formula  symmetry  case  functional  cell volume per atom [Å^3/atom]
InB3N2P2  P3m1, No. 156  -  PBE+D3(BJ)  12.2
YbSnWO6  P4mm, No. 99  at 6 GPa  r²SCAN  13.0